Calculated properties

Compound & Space group & Functional & Result \\
\hline
Sr$_{3}$Ge$_{2}$P$_{4}$ & P2$_{1}$/c & r2SCAN+rVV10 & electron density of states mass 1.7 m_e; effective density of conduction states at 300 K 5.4e+19 per cm³; distance to the next conduction band 0.00 eV; hole mass 0.82 m_e; hole density of states mass 0.98 m_e; effective density of valence states at 300 K 2.4e+19 per cm³ \\
Ba2ThUS6 & P21/c & r2SCAN+rVV10 & electron density of states mass 3.2 m_e; effective density of conduction states at 300 K 1.4e+20 per cm³; distance to the next conduction band of its spin 0.00 eV; distance to the conduction bottom of the other spin 0.75 eV; hole mass 21 m_e; hole density of states mass 8.4 m_e \\
MgGa$_{2}$I$_{8}$ & C2/m & r2SCAN+rVV10 & electron density of states mass 0.92 m_e; effective density of conduction states at 300 K 2.2e+19 per cm³; distance to the next conduction band 0.54 eV; hole mass 1.7 m_e; hole density of states mass 3.1 m_e; effective density of valence states at 300 K 1.4e+20 per cm³ \\
PbFePuO6 & P-31c & r2SCAN+U & electron density of states mass 5.2 m_e; effective density of conduction states at 300 K 3e+20 per cm³; distance to the next conduction band of its spin 0.00 eV; hole mass 2.9 m_e; hole density of states mass 5.0 m_e; effective density of valence states at 300 K 2.8e+20 per cm³ \\
NaCrAs$_{2}$O$_{7}$ & C2 & r2SCAN+U & electron density of states mass 3.6 m_e; effective density of conduction states at 300 K 1.7e+20 per cm³; distance to the next conduction band of its spin 0.22 eV; hole mass 11 m_e; hole density of states mass 15 m_e; effective density of valence states at 300 K 1.5e+21 per cm³ \\
platinum(V) fluoride & C2/c & r2SCAN+rVV10 & electron density of states mass 17 m_e; effective density of conduction states at 300 K 1.8e+21 per cm³; distance to the next conduction band of its spin 0.00 eV; hole mass 7.4 m_e; hole density of states mass 6.4 m_e; effective density of valence states at 300 K 4.1e+20 per cm³ \\
InSnO2F & P4mm & r2SCAN+rVV10 & electron density of states mass 0.42 m_e; effective density of conduction states at 300 K 6.8e+18 per cm³; distance to the next conduction band 2.56 eV; hole mass 1.8 m_e; hole density of states mass 3.5 m_e; effective density of valence states at 300 K 1.7e+20 per cm³ \\
Mg$_{4}$NiO$_{5}$ & C2/m & r2SCAN+U & electron density of states mass 8.0 m_e; effective density of conduction states at 300 K 5.7e+20 per cm³; distance to the next conduction band of its spin 0.02 eV; distance to the conduction bottom of the other spin 0.62 eV; hole mass 2.2 m_e; hole density of states mass 2.9 m_e \\
EuSnF$_{7}$ & P2$_{1}$/c & r²SCAN & electron density of states mass 16 m_e; effective density of conduction states at 300 K 1.6e+21 per cm³; distance to the next conduction band of its spin 0.00 eV; distance to the conduction bottom of the other spin 3.73 eV; hole density of states mass 27 m_e; effective density of valence states at 300 K 3.5e+21 per cm³ \\
dipotassium sodium aluminum hexafluoride & Fm-3m & r²SCAN & electron density of states mass 0.54 m_e; effective density of conduction states at 300 K 9.9e+18 per cm³; distance to the next conduction band 2.56 eV; hole mass 5.5 m_e; hole density of states mass 18 m_e; effective density of valence states at 300 K 1.9e+21 per cm³ \\
EuAg$_{2}$SiSe$_{4}$ & I222 & r2SCAN+rVV10 & electron density of states mass 0.24 m_e; effective density of conduction states at 300 K 3e+18 per cm³; distance to the next conduction band of its spin 0.26 eV; hole mass 46 m_e; hole density of states mass 8.2 m_e; effective density of valence states at 300 K 5.8e+20 per cm³ \\
NaGeSe$_{2}$ & P2/m & r2SCAN+rVV10 & electron density of states mass 0.24 m_e; effective density of conduction states at 300 K 2.9e+18 per cm³; distance to the next conduction band 0.85 eV; hole mass 0.75 m_e; hole density of states mass 2.7 m_e; effective density of valence states at 300 K 1.1e+20 per cm³ \\
Rb$_{2}$NpSe$_{3}$ & C2/m & r2SCAN+rVV10 & electron density of states mass 12 m_e; effective density of conduction states at 300 K 1e+21 per cm³; distance to the next conduction band of its spin 0.03 eV; hole mass 5.2 m_e; hole density of states mass 6.2 m_e; effective density of valence states at 300 K 3.9e+20 per cm³ \\
(NH4)2B12H12 & Fm-3 & r2SCAN+rVV10 & electron density of states mass 0.59 m_e; effective density of conduction states at 300 K 1.1e+19 per cm³; distance to the next conduction band 0.79 eV; hole mass 16 m_e; hole density of states mass 22 m_e; effective density of valence states at 300 K 2.6e+21 per cm³ \\
CeIrH$_{4}$ & C2/c & r²SCAN & electron density of states mass 0.87 m_e; effective density of conduction states at 300 K 2e+19 per cm³; distance to the next conduction band of its spin 0.41 eV; hole density of states mass 41 m_e; effective density of valence states at 300 K 6.6e+21 per cm³; distance to the next valence band of its spin 0.02 eV \\
C$_{6}$H$_{5}$FN$_{2}$O$_{4}$ & Pc & r2SCAN+rVV10 & electron density of states mass 12 m_e; effective density of conduction states at 300 K 1.1e+21 per cm³; distance to the next conduction band 0.02 eV; hole mass 10 m_e; hole density of states mass 8.7 m_e; effective density of valence states at 300 K 6.5e+20 per cm³ \\
Rb$_{2}$LaPuSe$_{4}$ & P2/m & r2SCAN+rVV10 & electron density of states mass 7.2 m_e; effective density of conduction states at 300 K 4.9e+20 per cm³; distance to the next conduction band of its spin 0.00 eV; distance to the conduction bottom of the other spin 0.81 eV; hole mass 13 m_e; hole density of states mass 4.6 m_e \\
Rb$_{2}$NbI$_{6}$ & C2/m & r2SCAN+rVV10 & electron density of states mass 5.4 m_e; effective density of conduction states at 300 K 3.1e+20 per cm³; distance to the next conduction band of its spin 0.00 eV; hole mass 4.1 m_e; hole density of states mass 5.3 m_e; effective density of valence states at 300 K 3.1e+20 per cm³ \\
Mg2NiO3 & P-3m1 & r2SCAN+U & electron density of states mass 4.4 m_e; effective density of conduction states at 300 K 2.3e+20 per cm³; distance to the next conduction band of its spin 0.17 eV; distance to the conduction bottom of the other spin 0.46 eV; hole mass 2.5 m_e; hole density of states mass 2.8 m_e \\
CeBr$_{2}$Cl & P2$_{1}$/m & r2SCAN+U & electron density of states mass 33 m_e; effective density of conduction states at 300 K 4.7e+21 per cm³; distance to the next conduction band of its spin 0.00 eV; distance to the conduction bottom of the other spin 0.89 eV; hole mass 33 m_e; hole density of states mass 18 m_e \\
AgIn2AsS2 & I-4m2 & r2SCAN+rVV10 & electron density of states mass 0.061 m_e; effective density of conduction states at 300 K 3.8e+17 per cm³; distance to the next conduction band 2.14 eV; hole mass 0.64 m_e; hole density of states mass 1.4 m_e; effective density of valence states at 300 K 4e+19 per cm³ \\
Fr$_{3}$Rb$_{2}$AuSb$_{2}$ & R-3m & r2SCAN+rVV10 & electron density of states mass 0.18 m_e; effective density of conduction states at 300 K 1.9e+18 per cm³; distance to the next conduction band 0.76 eV; hole mass 1.2 m_e; hole density of states mass 3.7 m_e; effective density of valence states at 300 K 1.8e+20 per cm³ \\
cupric metaphosphate & C2/c & r²SCAN & electron density of states mass 11 m_e; effective density of conduction states at 300 K 9.3e+20 per cm³; distance to the next conduction band of its spin 3.76 eV; hole mass 2.9 m_e; hole density of states mass 4.6 m_e; effective density of valence states at 300 K 2.4e+20 per cm³ \\
Rb$_{2}$ZnSi$_{2}$O$_{6}$ & C222$_{1}$ & r²SCAN & electron density of states mass 0.44 m_e; effective density of conduction states at 300 K 7.2e+18 per cm³; distance to the next conduction band 1.38 eV; hole mass 5.8 m_e; hole density of states mass 4.9 m_e; effective density of valence states at 300 K 2.7e+20 per cm³ \\